DFT results

When In₃Al₃GaP₂As₅ in Cm is calculated with MACE-MPA-0 (machine-learned potential), the shear modulus (Hill average) is 28.87 GPa, the Young's modulus (Hill average) is 75.82 GPa, the highest zone-centre vibration of the computed cell is 401.3 cm⁻¹, the energy of mixing from In3Al4P2As5 and In3Ga4P2As5 in the Cm structure is -0.650 meV/atom, the Poisson's ratio (Hill average) is 0.313 and the Vickers hardness (empirical estimate) is 4.360 GPa.
We ran HSE06 on Pt substituting for Cu in CuPN2 in I-42d (1 in 8) (remark: doubtful) and found that its calculated widest gap near the Fermi level is 1.593 eV.
When the point defect Pb_In (site 4 of 6) in In₂PSb in Pm (substitution level 1/12) is calculated with HSE06, the calculated gap between filled and empty levels is 0.000 eV.
We ran MS0 on a 2D sheet of BiSb₃S₃Te₃ and found that its ionization energy is 5.18 eV.
We ran mBEEF on As substituting for O (next to 2 Mo and 1 Zn) in Zn2Mo3O8 in P63mc (1 in 16) (remark: doubtful: it includes the strain energy of another functional's geometry) and found that its substitution energy is 5.83 eV.
When the (0 0 1) face of BeP₂ in P4₁2₁2 (film thickness 8.5 Å) is calculated with HSE06, the mean distance to the nearest neighbour is 2.125 Å, the distance between the film's outermost nuclei is 7.035 Å and the shortest distance between two atoms is 2.102 Å.
We ran r2SCAN on Y₄ScS₄ in I4/m and found that its energy of formation is -2.00 eV/atom.
We ran PBEsol on Si₂GeO₆ in C222 (remark: doubtful: the cell and its end members may not have kept one structure) and found that its energy of mixing from SiO2 and GeO2 in the P6222 structure is 3.100 meV/atom.
We ran PBEsol on Zn2SnGeAs4 in I-4 and found that its bulk modulus is 64 GPa.
When the (0 0 1) face of Pd₅Al₂ in C2/c (film thickness 3.6 Å) is calculated with HSE06 (remark: doubtful), the density of states within about 0.2 eV of the Fermi level is 0.218 states/eV per atom.
When the point defect Pd_Nb in 1T-NbS₂ in P-3m1 (substitution level 1/9) is calculated with rVV10, the substitution energy is 3.07 eV.
When the point defect Ge_Sb in TiPd₂Sb in P4/mmm (substitution level 1/8) is calculated with r2SCAN, the substitution energy is 0.16 eV.
We ran LDA on the (0 1 0) face of Ti₆CoCu₅ in Cmm2 (film thickness 6.5 Å) (remark: doubtful: it includes the strain energy of another functional's geometry) and found that its surface energy is 1.97 J/m2.
We ran vdW-DF3-opt1 on the (0 1 0) face of LaCuO₃ in Pbcm (film thickness 19.0 Å) and found that its ionization energy is 4.96 eV.
When ZrTiCu in P4/nmm is calculated with MS-B86bl, the density of states within about 0.4 eV of the Fermi level is 0.905 states/eV per atom.
When the neutral point defect Cu_Mn in Mn₂Rh₉Cu in P4/mmm (supercell size: 48 atoms, reference: pure elements) is calculated with PET-OMat-S (machine-learned potential), the defect formation energy is 0.88 eV.
When Co₂PtPdSi₂ in P4mm is calculated with OFR2 (remark: doubtful: it includes the strain energy of another functional's geometry), the energy of formation is -0.52 eV/atom.
When the neutral point defect Vac_Cd (site 5 of 6) in Cd₈S₇Se in Pmm2 (supercell size: 32 atoms, reference: pure elements) is calculated with r2SCAN, the defect formation energy is 4.23 eV.
We ran optPBE-vdW on KBrF₆ in R-3m and found that its calculated smallest direct gap is 4.121 eV.
When the neutral point defect Vac_Cu in Cu₄Hf₃Sn₄ in I-42m (supercell size: 33 atoms, reference: pure elements) is calculated with PBEsol, the defect formation energy is 1.28 eV.
When the (1 0 0) face of Rh₃Ni in I4/mmm (film thickness 3.7 Å) is calculated with PBEsol+DMFT, the largest lasting moment of a d shell in the paramagnet is 0.359 μB, the largest instantaneous moment of a d shell is 1.319 μB and the mass enhancement of the quasiparticles is 1.582.
When Sr₄Ag₃AuBi₄ in P-43m is calculated with HSE06, the calculated band gap is 0.00 eV.
When the (10-10) face of Zr₆CO₂ in P-31m (film thickness 19.5 Å) is calculated with r2SCAN, the density of states within about 0.2 eV of the Fermi level is 0.743 states/eV per atom.
We ran PBEsol on the (1 1 0) face of In₂AlAs₃ in Cmc2₁ (film thickness 4.1 Å) and found that its surface energy is 0.50 J/m2.
When the (10-10) face of Hf₃IrAu₂Al₃ in P-62m (film thickness 5.8 Å) is calculated with HISS, the density of states within about 0.2 eV of the Fermi level is 0.492 states/eV per atom.
We ran r2SCAN on BaAgO₂ in P4/mmm and found that its lattice constant a is 4.275 Å and its lattice constant c is 3.663 Å.
When the (11-20) face of Sr₂CuO₂Br in R-3m (film thickness 8.0 Å) is calculated with r2SCAN, the electron affinity is 1.38 eV.
When the (110) surface of NbCrN in P4/nmm (6.4 Å film) is calculated with r2SCAN, the surface energy is 2.33 J/m2.
When the (0001) face of VIr₃ in P6₃/mmc (film thickness 4.3 Å) is calculated with HSE06, the density of states within about 0.2 eV of the Fermi level is 0.941 states/eV per atom.
We ran mTASK on Si₃Te₄ in C2/m and found that its density of states within about 0.4 eV of the Fermi level is 0.270 states/eV per atom.
We ran LDA on the neutral point defect Vac_O in CaCu₃Sn₄O₁₂ in Im-3 (cell size N_atoms = 40) (remark: doubtful: the run may have ended in a false, metastable or unconverged electronic or spin state) and found that its calculated widest gap near the Fermi level is 0.510 eV and its calculated gap between filled and empty levels is 0.000 eV.
We ran optPBE-vdW on the (1 1 0) face of Rb₂Pt₃S₄ in Fmmm (film thickness 11.0 Å) (remark: doubtful: it includes the strain energy of another functional's geometry) and found that its surface energy is 0.91 J/m2.